First-principles data

PBEsol predicts that Zr3CP(100) surface (Cmcm, #63) (3.4 Å thick film) has a theoretical bandgap of 0.00 eV.